1. LuGa7(BF4)8 (I-42m): DFT-HSE06 theoretical electronic band gap 1.5 eV
2. rhombohedral barium hypomanganate(0001) (R-3m): r2SCAN+rVV10 ionization energy 3.0 eV
3. monoclinic F7HfSm (P21/c): DFT-r2SCAN volume 16 Å3/atom
4. Fe3Rh (P4/mmm): DFT-r2SCAN volume 13 Å3/atom
5. MgP2 (Pna21), Ta on P's site: the study of a defect (r2SCAN, along one configuration coordinate) FWHM of the defect emission band at 300 K 0.30 eV, defect electron-phonon coupling strength (Huang-Rhys S) 13.4
6. hexagonal Cr5N6 (P63/mcm): DFT-HSE06 theoretical electronic band gap 0.3 eV
7. tetragonal Hf2MnSb5Zr8 (I422): DFT-r2SCAN volumetric mass density 8.38 g cm⁻³, ΔE vs. competing phases 6 meV atom⁻¹, cohesive energy Ec 5.32 eV per atom, D(EF) 0.68 per eV per atom
8. Co2Al2Si (P-3m1), (0001) surface: the study of adsorption in HSE06 (starting from r2SCAN's structures) HSE06 ΔE_ads(O) -1.033 eV